Simulation summary

Calculations on the (010) surface of Al4P2AsSb [Cm] (8.1 Å film) with DFT-PBE yield an avg. NN distance rNN of 2.409 Å, a slab thickness d between the centres of the outermost atoms of 7.239 Å and a shortest nearest-neighbor distance of 2.339 Å.

With DFT-r2SCAN, we obtain for the (11-20) surface of MgHgTe2 [R3m] (9.2 Å film) an avg. NN distance rNN of 2.762 Å, a slab thickness d between the centres of the outermost atoms of 7.550 Å and a shortest nearest-neighbor distance of 2.743 Å.

With DFT-PBEsol, we obtain for a (11-20)-oriented surface of SrCd2Sb2 (strontium cadmium antimonide) [P-3m1] (4.7 Å slab) an avg. NN distance rNN of 2.913 Å, a slab thickness d between the centres of the outermost atoms of 2.868 Å and a shortest nearest-neighbor distance of 2.819 Å.

Calculations on Cd2HgS2Se (010) [Cm] (8.3 Å slab) with DFT-r2SCAN yield an avg. NN distance rNN of 2.508 Å, a slab thickness d between the centres of the outermost atoms of 6.907 Å and a shortest nearest-neighbor distance of 2.467 Å.

With DFT-PBEsol, we obtain for a (100) thin film of BaIn4 intermetallic (thickness ≈ 7 Å, Li substituted for the outermost In) an avg. NN distance rNN of 2.956 Å, a thickness between the outermost atoms of 5.343 Å and a substituent–host NN distance in the slab of 2.673 Å.

Calculations on CsGaS2-mC16 (001) (5.5 Å slab) with DFT-PBE yield an avg. NN distance rNN of 2.557 Å, a slab thickness d between the centres of the outermost atoms of 3.659 Å and a shortest nearest-neighbor distance of 2.138 Å.

With DFT-PBE, we obtain for Ga3Al3As3Bi2Sb (010) [Cm] (19.2 Å slab) an avg. NN distance rNN of 2.554 Å, a slab thickness d between the centres of the outermost atoms of 18.20 Å and a shortest nearest-neighbor distance of 2.479 Å.

With DFT-r2SCAN, we obtain for the (001) surface of Ti2Cu [I4/mmm] (21.2 Å film) an avg. NN distance rNN of 2.683 Å, a slab thickness d between the centres of the outermost atoms of 19.35 Å and a shortest nearest-neighbor distance of 2.666 Å.

Calculations on CO2 (0001) [P3121] (4.6 Å slab) with DFT-PBEsol yield an avg. NN distance rNN of 1.290 Å, a slab thickness d between the centres of the outermost atoms of 4.587 Å and a shortest nearest-neighbor distance of 1.184 Å.

With DFT-PBEsol, we obtain for Heusler VMn2Al (110) (8.1 Å slab) (remark: doubtful) an avg. NN distance rNN of 2.423 Å, a slab thickness d between the centres of the outermost atoms of 6.440 Å and a shortest nearest-neighbor distance of 2.346 Å.

Calculations on a (10-10)-oriented surface of Co2PtSi6 (cobalt platinum silicide) [P-3m1] (13.2 Å slab) with DFT-PBEsol yield an avg. NN distance rNN of 2.283 Å, a slab thickness d between the centres of the outermost atoms of 11.97 Å and a shortest nearest-neighbor distance of 2.216 Å.

With DFT-PBE, we obtain for the (11-20) surface of PtCoO2 [R-3m] (4.3 Å film) an avg. NN distance rNN of 1.888 Å, a slab thickness d between the centres of the outermost atoms of 2.823 Å and a shortest nearest-neighbor distance of 1.850 Å.

With DFT-PBEsol, we obtain for a (11-20)-oriented surface of KTiSe2 (potassium titanium selenide) [R3m] (3.7 Å slab) an avg. NN distance rNN of 2.699 Å, a slab thickness d between the centres of the outermost atoms of 2.450 Å and a shortest nearest-neighbor distance of 2.464 Å.

With DFT-PBEsol, we obtain for a (110)-oriented surface of TiTaNbC3 (titanium tantalum niobium carbide) [I4mm] (6.6 Å slab) an avg. NN distance rNN of 2.122 Å, a slab thickness d between the centres of the outermost atoms of 4.544 Å and a shortest nearest-neighbor distance of 2.067 Å.

With DFT-PBE, we obtain for the (100) surface of RuSeTe [Pmn21] (3.9 Å film) an avg. NN distance rNN of 2.401 Å, a slab thickness d between the centres of the outermost atoms of 2.705 Å and a shortest nearest-neighbor distance of 2.343 Å.

With DFT-PBEsol, we obtain for TiNbCN (110) [P4/mmm] (8.7 Å slab) an avg. NN distance rNN of 2.075 Å, a slab thickness d between the centres of the outermost atoms of 6.737 Å and a shortest nearest-neighbor distance of 1.980 Å.

With DFT-PBEsol, we obtain for a (001) thin film of VW2 intermetallic (slab thickness ca. 13 Å, Miller indices {110} in the underlying cubic lattice, Re substitution at the outermost W positions) an avg. NN distance rNN of 2.543 Å, a thickness between the outermost atoms of 10.46 Å and a substituent–host NN distance in the slab of 2.481 Å.

Calculations on NbPSe (100) [Immm] (3.4 Å slab) with DFT-PBEsol yield an avg. NN distance rNN of 2.411 Å, a slab thickness d between the centres of the outermost atoms of 2.986 Å and a shortest nearest-neighbor distance of 2.286 Å.

With DFT-PBEsol, we obtain for a (110)-oriented surface of RuNiAl2 intermetallic [P4/mmm] (8.4 Å slab) an avg. NN distance rNN of 2.480 Å, a slab thickness d between the centres of the outermost atoms of 6.311 Å and a shortest nearest-neighbor distance of 2.415 Å.

With DFT-PBE, we obtain for Na4ZrCO6 (100) [C2] (14.0 Å slab) an avg. NN distance rNN of 1.825 Å, a slab thickness d between the centres of the outermost atoms of 12.45 Å and a shortest nearest-neighbor distance of 1.285 Å.

Calculations on a (11-20) thin film of CdZn intermetallic (thickness ≈ 9 Å, In substituted for the outermost Cd) with DFT-PBE yield an avg. NN distance rNN of 2.736 Å, a thickness between the outermost atoms of 8.432 Å and a substituent–host NN distance in the slab of 3.045 Å.

Calculations on GaBSb2 (11-20) [R3m] (8.1 Å slab) with DFT-PBE yield an avg. NN distance rNN of 2.368 Å, a slab thickness d between the centres of the outermost atoms of 7.256 Å and a shortest nearest-neighbor distance of 2.251 Å.

Calculations on the (010) surface of TiIrO4 [Cmmm] (12.9 Å film) with DFT-PBEsol yield an avg. NN distance rNN of 1.936 Å, a slab thickness d between the centres of the outermost atoms of 12.21 Å and a shortest nearest-neighbor distance of 1.814 Å.

With PBE+D3(BJ), we obtain for a sheet of Ga3SeS2 [C2/m] (3 layers) an avg. NN distance rNN of 2.381 Å, a thickness between the outermost atoms of 20.57 Å and a mean layer spacing of 7.808 Å.